| formula | symmetry | system | functional | calculated band gap [eV] |
|---|---|---|---|---|
| rhombohedral Al3Ga4PAs6 | R3m, No. 160 | at 1.5 GPa | PBEsol | 0.9 |